When HgSiF6 [R-3] is calculated with r²SCAN, the average volume per atom is 12 Å3/atom.
When InSO5H [Cc] is calculated with r²SCAN, the net magnetic moment μ is 0.0 Bohr magnetons per atom.